Calculated properties

At the PET-MAD-S 1.6 (machine-learned potential) level, ordered In1.5Ga1.5NAs2 [P3m1, trigonal] shows a single-crystal elastic constant C44 of 32.00 GPa, an isotropic Poisson ratio (VRH) of 0.283, a HV (empirical estimate) of 5.949 GPa, a polycrystalline P-wave velocity of 4.730 km/s, a transverse sound velocity vt of the polycrystalline aggregate of 2.603 km/s and a Debye temperature from elastic wave velocities of 313.2 K. According to PBEsol, L12 niobium trialuminide has a single-crystal elastic constant C44 of 99.26 GPa, an isotropic Poisson ratio (VRH) of 0.274, a polycrystalline P-wave velocity of 6.931 km/s, a transverse sound velocity vt of the polycrystalline aggregate of 3.868 km/s and a Debye temperature from elastic wave velocities of 513.1 K. According to SevenNet-l3i5 (machine-learned potential), HfNbRuNi intermetallic [P4mm, tetragonal] has a single-crystal elastic constant C44 of 4.36 GPa and an isotropic Poisson ratio (VRH) of 0.467. At the PET-OMat-S (machine-learned potential) level, Nb3Mo2Cu [P4/mmm] shows a single-crystal elastic constant C44 of 43.78 GPa, an isotropic Poisson ratio (VRH) of 0.361, a polycrystalline P-wave velocity of 5.441 km/s, a transverse sound velocity vt of the polycrystalline aggregate of 2.536 km/s and a Debye temperature from elastic wave velocities of 334.2 K. According to SevenNet-l3i5 (machine-learned potential), CrRh6Au intermetallic [P4/mmm, tetragonal] has a single-crystal elastic constant C44 of 89.79 GPa, an isotropic Poisson ratio (VRH) of 0.377, a polycrystalline P-wave velocity of 5.252 km/s, a transverse sound velocity vt of the polycrystalline aggregate of 2.336 km/s and a Debye temperature from elastic wave velocities of 321.8 K. According to PET-OMat-S+D3(BJ) (machine-learned potential), K5AgAs2 (potassium silver arsenide) [R-3m, rhombohedral] has a single-crystal elastic constant C44 of 5.25 GPa, an isotropic Poisson ratio (VRH) of 0.303, a polycrystalline P-wave velocity of 3.276 km/s, a transverse sound velocity vt of the polycrystalline aggregate of 1.743 km/s and a Debye temperature from elastic wave velocities of 183.8 K. According to MACE-MPA-0 (machine-learned potential), Lu2NbVO8 (lutetium niobium vanadium oxide) [I-4m2, tetragonal] has a single-crystal elastic constant C44 of 21.65 GPa, an isotropic Poisson ratio (VRH) of 0.374, a polycrystalline P-wave velocity of 5.631 km/s, a transverse sound velocity vt of the polycrystalline aggregate of 2.522 km/s and a Debye temperature from elastic wave velocities of 353.4 K. At the PET-OMAD-S (machine-learned potential) level, MgHfPtZn intermetallic [P42/mmc, tetragonal] shows a single-crystal elastic constant C44 of 74.88 GPa, an isotropic Poisson ratio (VRH) of 0.330, a polycrystalline P-wave velocity of 4.119 km/s, a transverse sound velocity vt of the polycrystalline aggregate of 2.074 km/s and a Debye temperature from elastic wave velocities of 270.8 K. At the PBEsol level, Li3Mg intermetallic [Fm-3m, cubic] shows a single-crystal elastic constant C44 of 15.70 GPa and an isotropic Poisson ratio (VRH) of 0.343. According to SevenNet-l3i5 (machine-learned potential), WMoNi2 [P4/mmm] has a single-crystal elastic constant C44 of 125.1 GPa, an isotropic Poisson ratio (VRH) of 0.379, a polycrystalline P-wave velocity of 5.290 km/s, a transverse sound velocity vt of the polycrystalline aggregate of 2.333 km/s and a Debye temperature from elastic wave velocities of 330.5 K. According to SevenNet-0 (machine-learned potential), V4NiGaC2 (vanadium nickel gallium carbide) [P-6m2, hexagonal] has a single-crystal elastic constant C44 of 51.97 GPa, an isotropic Poisson ratio (VRH) of 0.375, a polycrystalline P-wave velocity of 6.146 km/s, a transverse sound velocity vt of the polycrystalline aggregate of 2.746 km/s and a Debye temperature from elastic wave velocities of 407.1 K. According to SevenNet-0 (machine-learned potential), Hf2InN (hafnium indium nitride) [P63/mmc, hexagonal] has a single-crystal elastic constant C44 of 38.15 GPa, an isotropic Poisson ratio (VRH) of 0.367, a polycrystalline P-wave velocity of 4.192 km/s, a transverse sound velocity vt of the polycrystalline aggregate of 1.923 km/s and a Debye temperature from elastic wave velocities of 250.7 K. According to PBEsol, Mg3 Mn3 Se2 Te4 [P3m1, trigonal] has a single-crystal elastic constant C44 of 10.15 GPa, a largest on-site spin moment of 4.290 Bohr magnetons, an isotropic Poisson ratio (VRH) of 0.380, a polycrystalline P-wave velocity of 3.722 km/s, a transverse sound velocity vt of the polycrystalline aggregate of 1.637 km/s and a Debye temperature from elastic wave velocities of 177.9 K. According to PET-OMat-S (machine-learned potential), CsIrS2 (cesium iridium sulfide) [P63/mmc, hexagonal] has a single-crystal elastic constant C44 of 27.60 GPa, an isotropic Poisson ratio (VRH) of 0.268, a polycrystalline P-wave velocity of 3.886 km/s, a transverse sound velocity vt of the polycrystalline aggregate of 2.187 km/s and a Debye temperature from elastic wave velocities of 255.7 K. At the SevenNet-0 (machine-learned potential) level, Zn2GeTiP4 [I-4] shows a single-crystal elastic constant C44 of 15.42 GPa, an isotropic Poisson ratio (VRH) of 0.402, a polycrystalline P-wave velocity of 4.676 km/s, a transverse sound velocity vt of the polycrystalline aggregate of 1.893 km/s and a Debye temperature from elastic wave velocities of 230.5 K. According to SevenNet-0 (machine-learned potential), ordered Hg0.5Cd0.5S0.5Te0.5 [R3m, rhombohedral] has a single-crystal elastic constant C44 of 7.77 GPa, an isotropic Poisson ratio (VRH) of 0.387, a polycrystalline P-wave velocity of 2.837 km/s, a transverse sound velocity vt of the polycrystalline aggregate of 1.219 km/s and a Debye temperature from elastic wave velocities of 129.7 K.